uncovered monoclinic HfO2 (-111), reaction Hf(acac)4* + 4 H* (on O) → Hf vacancy holding 4 H + Hf(acac)4(g) at a top Hf atom (originally bonded to 6 O), surface unit cell of 1.31 nm² by ωB97M-V//r2SCAN+rVV10 (remark: not checked against measurements; a state may be metastable; crowded by its periodic images) → etch product desorption energy 4.52 eV